Calculated properties

crystal  space group  theory  theoretical band gap Eg [eV]
SSn₃Te₇Ti  #6  rVV10  0.0